Crystal; System; Theory; Remark; Segregation energy from a substitutional site in bulk Ru (negative if bound) (most stable site) [eV]
Ru (hcp) sigma-7 (21-30)[0001] symmetric tilt boundary containing Ni; area per solute atom of 0.61 nm²; GGA-PBEsol; the same calculation in r2SCAN missed its lab check; -0.59